Calculated properties

When the reactant complex of the gas-phase abstraction Cu(dmap)2 + H → Cu(CH3N(CH2)CH2CH(CH3)O)(dmap) + H2 (singlet; dmap: 1-dimethylamino-2-propoxide) is calculated with PW6B95-D3(BJ)//ωB97X-D3(BJ) (remark: not checked against measurements), the enthalpy at 298 K with respect to the infinitely separated reactants is -69.8 kJ mol⁻¹.
When the product complex of the gas-phase reaction Al(CH3CH(CH3)O)(CH3)2 + Si(OCH3)(OSiH3)3 → Al(OSi(OSiH3)3)(CH3)2 + CH3CH(CH3)OCH3 (singlet; second reactant: a molecular model of a methoxy group; surface modeled: silica) is calculated with PW6B95-D3(BJ)//ωB97X-D3(BJ) (remark: not checked against measurements), the enthalpy at 298 K with respect to the infinitely separated reactants is -149.6 kJ mol⁻¹.
When an intermediate of the gas-phase ligand exchange Rh(Me-amd)(CO)2 + BH3 → RhH(CO)2 + BH2N(C(CH3)(NCH3))(CH3) (singlet, with both the old and the new bonds; Me-amd: N,N'-dimethylacetamidinate) is calculated with ωB97M-V//ωB97X-D3(BJ) (remark: not checked against measurements), the enthalpy at 298 K with respect to the infinitely separated reactants is -221.7 kJ mol⁻¹.
When the product complex of the gas-phase ligand exchange Nb(N(CH3)2)5 + AlH3 → NbH(N(CH3)2)4 + AlH2(N(CH3)2) (spin multiplicity 1) is calculated with PW6B95-D3(BJ)//ωB97X-D3(BJ) (remark: not checked against measurements), the enthalpy at 298 K with respect to the infinitely separated reactants is -169.4 kJ mol⁻¹.